Simulation summary

When the (V$_{O}$ + V$_{Zn}$) complex in monoclinic indium gallium zinc oxide in P2/m (ordered-cation cell, O site, neighbours 2 Ga + 2 Zn, d$_{avg}$ = 1.99 Å, M = 0 μB (q = +2), M = 1 μB (q = +1), metastable at q = +2) is calculated with HISS (remark: may be a broken-symmetry spin state; one charge is never the lowest (negative U); this method missed its lab check), the double donor level (+2/+1) above E$_{v}$ is 0.89 eV and the double donor level (+2/+1) below E$_{c}$ is 3.16 eV.
When Ir$_{i}$ in wurtzite gallium(III) nitride (lowest-energy structure taken separately for each charge) is calculated with r2SCAN (remark: not checked against measurements), the transition level (+3/+1) above E$_{v}$ is 0.54 eV, the pressure derivative of the (+3/+1) level position above the valence-band maximum is 16 meV/GPa and the pressure coefficient of the depth of the (+3/+1) charge transition level below the conduction band edge is 20 meV/GPa.
We ran DD-RSH-CAM on As$_{Mo}$ in molybdenite (molybdenum(IV) sulfide) in P6$_{3}$/mmc (remark: a charge may not be stable; this method missed its lab check) and found that its double acceptor level (−1/−2) above E$_{v}$ is 1.41 eV and its double acceptor level (−1/−2) below E$_{c}$ is 0.06 eV.
We ran DD-RSH-CAM on Au$_{Si}$ in 3C-carborundum in F-43m (remark: spin-orbit coupling matters here, and is left out; less sure for a partly filled d or f shell) and found that its donor level (+1/0) above E$_{v}$ is 0.72 eV, its donor level (+1/0) below E$_{c}$ is 1.72 eV, its acceptor level (0/−1) above E$_{v}$ is 1.83 eV and its acceptor level (0/−1) below E$_{c}$ is 0.61 eV.
We ran DD-r2SCAN on Pd$_{Hf}$ in m-hafnium dioxide (total spin moment of 0 μB in the 0 charge state and 1 μB in the -1 charge state) and found that its acceptor level (0/−1) above E$_{v}$ is 2.62 eV and its acceptor level (0/−1) below E$_{c}$ is 3.96 eV.
We ran HSE06 on Fe$_{Ga}$ in monoclinic gallia (lowest-energy structure taken separately for each charge) (remark: the spin is unsure; not checked against measurements) and found that its donor level (+1/0) above E$_{v}$ is 0.64 eV, its pressure derivative of the (+1/0) level position above the valence-band maximum is 18 meV/GPa and its pressure coefficient of the depth of the (+1/0) charge transition level below the conduction band edge is 29 meV/GPa.
We ran r2SCAN with HSE06 band edges on Mo$_{Y}$ in cubic yttrium(III) oxide in Ia-3 (substitutional site 8a, coordination number 6 with O ligands, mean bond length at the site 2.28 Å) (remark: less sure for a partly filled d or f shell; the host's gap may be too narrow) and found that its triple donor level (+3/+2) above E$_{v}$ is 2.08 eV, its triple donor level (+3/+2) below E$_{c}$ is 3.58 eV, its double donor level (+2/+1) above E$_{v}$ is 2.77 eV, its double donor level (+2/+1) below E$_{c}$ is 2.88 eV, its donor level (+1/0) above E$_{v}$ is 3.31 eV and its donor level (+1/0) below E$_{c}$ is 2.34 eV.
When the (H$_{i}$ + H$_{i}$) complex in monoclinic ordered Hf$_{0.5}$Zr$_{0.5}$O$_{2}$ in Pc (chemically ordered alloy, most stable configuration at every charge state) is calculated with DD-r2SCAN (remark: not checked against measurements), the transition level (0/−2) above E$_{v}$ is 4.36 eV, the pressure derivative of the (0/-2) level position above the valence-band maximum is 3 meV/GPa and the pressure coefficient of the depth of the (0/-2) charge transition level below the conduction band edge is 11 meV/GPa.
We ran rev-vdW-DF2 on Ta_W in free-standing monolayer 2H-WSe$_{2}$ under 2% biaxial tensile strain (remark: such values missed their lab check) and found that its acceptor level (0/−1) above E$_{v}$ is 0.43 eV, its acceptor level (0/−1) below E$_{c}$ is 0.93 eV and its defect level ε(0/-1) with respect to the vacuum level is -4.97 eV.
When Zn on Si's site next to a vacancy of Si in diamond cubic Si in Fd-3m (net spin 0 μB at charge 0 and 1 μB at charge -1) is calculated with HSE06 (remark: it has rearranged away from the named sites), the acceptor level (0/−1) above E$_{v}$ is 0.71 eV and the acceptor level (0/−1) below E$_{c}$ is 0.43 eV.
When Rh$_{Ge}$ in diamond-cubic germanium in Fd-3m is calculated with DD-RSH-CAM (remark: an unsure finite-size correction; spin-orbit coupling matters here, and is left out; less sure for a partly filled d or f shell; a charge may not be stable; this method missed its lab check), the donor level (+1/0) above E$_{v}$ is 0.07 eV and the donor level (+1/0) below E$_{c}$ is 0.65 eV.
We ran r2SCAN with HSE06 band edges on Ge on Zr's site in monoclinic ZrO2 in P21/c (remark: the carriers may be the host's own; a charge may not be stable; the host's gap may be too narrow; the carriers probably lie mostly on the host's atoms) and found that its transition level (+2/0) above E$_{v}$ is 0.82 eV and its transition level (+2/0) below E$_{c}$ is 4.38 eV.
When Al adatom on a freestanding 2H-WS$_{2}$ monolayer is calculated with dielectric-dependent range-separated hybrid r2SCAN (remark: a shallow level, mostly set by the cell's size; depends on the cell's size; such values missed their lab check), the donor level (+1/0) above E$_{v}$ is 2.10 eV, the donor level (+1/0) below E$_{c}$ is 0.83 eV and the defect level ε(+1/0) with respect to the vacuum level is -4.33 eV.
We ran r2SCAN on the (C$_{N}$ + O$_{i}$) complex in beta-trisilicon tetranitride (lowest-energy structure taken separately for each charge) (remark: not checked against measurements) and found that its acceptor level (0/−1) above E$_{v}$ is 0.84 eV, its pressure derivative of the (0/-1) level position above the valence-band maximum is -5 meV/GPa and its pressure coefficient of the depth of the (0/-1) charge transition level below the conduction band edge is 20 meV/GPa.
We ran r2SCAN with HSE06 band edges on S$_{F}$ in rutile magnesium difluoride (remark: an unsure finite-size correction; the host's gap may be too narrow; this method missed its lab check) and found that its triple donor level (+3/+2) above E$_{v}$ is 2.41 eV and its triple donor level (+3/+2) below E$_{c}$ is 7.06 eV.
We ran HSE06 on Re$_{La}$ in hexagonal lanthanum(III) oxide in P-3m1 (remark: spin-orbit coupling matters here, and is left out; less sure for a partly filled d or f shell; r2SCAN misplaces the host's 4f levels; the host's gap may be too narrow) and found that its acceptor level (0/−1) above E$_{v}$ is 3.43 eV, its acceptor level (0/−1) below E$_{c}$ is 1.84 eV, its double acceptor level (−1/−2) above E$_{v}$ is 4.63 eV, its double acceptor level (−1/−2) below E$_{c}$ is 0.65 eV, its transition level (−2/−4) above E$_{v}$ is 4.74 eV and its transition level (−2/−4) below E$_{c}$ is 0.54 eV.
We ran rev-vdW-DF2 on S_Ga defect in a free-standing GaS monolayer (remark: such values missed their lab check) and found that its double acceptor level (−1/−2) above E$_{v}$ is 2.77 eV, its double acceptor level (−1/−2) below E$_{c}$ is -0.34 eV and its defect level ε(-1/-2) with respect to the vacuum level is -3.68 eV.
When Ni replacing one Pd atom in isolated 1L pentagonal PdS$_{2}$ is calculated with rev-vdW-DF2 (remark: such values missed their lab check), the acceptor level (0/−1) above E$_{v}$ is 1.70 eV, the acceptor level (0/−1) below E$_{c}$ is -0.40 eV and the defect level ε(0/-1) with respect to the vacuum level is -4.08 eV.
When Pd on Ga's site in zinc-blende GaAs in F-43m is calculated with G₀W₀@r2SCAN + r2SCAN relaxation energies (remark: spin-orbit coupling matters here, and is left out; may be too deep; less sure for a partly filled d or f shell; a charge may not be stable; a lower state may be missing; not converged with the cell's size; not checked against measurements), the double acceptor level (−1/−2) above E$_{v}$ is 1.28 eV.
We ran DD-RSH-CAM on Ir on B's site in h-BN in P63/mmc (remark: spin-orbit coupling matters here, and is left out; less sure for a partly filled d or f shell) and found that its double donor level (+2/+1) above E$_{v}$ is 0.68 eV, its double donor level (+2/+1) below E$_{c}$ is 6.05 eV, its donor level (+1/0) above E$_{v}$ is 2.22 eV, its donor level (+1/0) below E$_{c}$ is 4.51 eV, its acceptor level (0/−1) above E$_{v}$ is 4.51 eV and its acceptor level (0/−1) below E$_{c}$ is 2.22 eV.
We ran r2SCAN on P$_{O}$ in α-quartz silicon dioxide (lowest-energy structure taken separately for each charge) (remark: the spin is unsure; not checked against measurements) and found that its donor level (+1/0) above E$_{v}$ is 1.44 eV, its pressure derivative of the (+1/0) level position above the valence-band maximum is 32 meV/GPa and its pressure coefficient of the depth of the (+1/0) charge transition level below the conduction band edge is 61 meV/GPa.
We ran rev-vdW-DF2 on C replacing one S atom in an isolated Janus WSSe monolayer of 2H type (remark: such values missed their lab check) and found that its acceptor level (0/−1) above E$_{v}$ is 1.21 eV, its acceptor level (0/−1) below E$_{c}$ is 0.53 eV, its defect level ε(0/-1) with respect to the vacuum level is -4.43 eV, its double acceptor level (−1/−2) above E$_{v}$ is 2.23 eV, its double acceptor level (−1/−2) below E$_{c}$ is -0.48 eV and its defect level ε(-1/-2) with respect to the vacuum level is -3.41 eV.
When H adsorbed on free-standing single-layer MoSi$_{2}$N$_{4}$ is calculated with dielectric-dependent range-separated hybrid r2SCAN (remark: depends on the cell's size; one charge is never the lowest in HSE06 (negative U); such values missed their lab check), the acceptor level (0/−1) above E$_{v}$ is 1.01 eV, the acceptor level (0/−1) below E$_{c}$ is 1.84 eV and the defect level ε(0/-1) with respect to the vacuum level is -5.02 eV.
When Nb on Si's site in zinc-blende GeSi in F-43m is calculated with HSE06 (remark: less sure for a partly filled d or f shell), the acceptor level (0/−1) above E$_{v}$ is 0.49 eV and the acceptor level (0/−1) below E$_{c}$ is 0.60 eV.
We ran DD-r2SCAN on H$_{i}$ in sinoite (disilicon dinitride oxide) (total spin moment of 0 μB in the +1 charge state and 1 μB in the 0 charge state) (remark: one charge is never the lowest (negative U)) and found that its donor level (+1/0) above E$_{v}$ is 5.07 eV and its donor level (+1/0) below E$_{c}$ is 2.98 eV.
When interstitial F in zinc-blende CdS in F-43m is calculated with r2SCAN with HSE06 band edges (remark: a lower state may be missing), the transition level (+1/−1) above E$_{v}$ is 0.34 eV and the transition level (+1/−1) below E$_{c}$ is 1.76 eV.